Simulation summary

compound & method & Ru-O distance to the leaving ligand in the reactant [Å] & total Wiberg-Mayer bond order to the leaving ligand & relaxed force constant of the bond that breaks [N/m] & Bader charge on the leaving ligand in the reactant [e] & electronic dissociation energy to unrelaxed fragments [kJ/mol] \\
\hline
the gas-phase reaction Ru(CO)4(OH2) → Ru(CO)4 + H2O & PBE0-D3(BJ) & 2.241 & 0.21 & 97 & 0.08 & 102 \\